[r²SCAN] SrH4N2(110) surface (space group I4_1/amd), t_film = 5.8 Å: conduction band minimum below the vacuum level = 1.5 eV
[r²SCAN] Li3ClI2(100) surface (space group Imm2), t_film = 6.4 Å: conduction band minimum below the vacuum level = 1.5 eV